DFT results

rhombohedral RbLuF$_{4}$ [#166] by DFT-PBE (remark: doubtful) → lowest q = 0 optical phonon frequency ν$_{opt}$ (minus sign if imaginary) 54.87 1/cm
LaIrSi3 [I4mm], -2% biaxial strain in the (001) plane by PET-OMat-S (machine-learned potential) → lowest q = 0 optical phonon frequency ν$_{opt}$ (minus sign if imaginary) 117.1 1/cm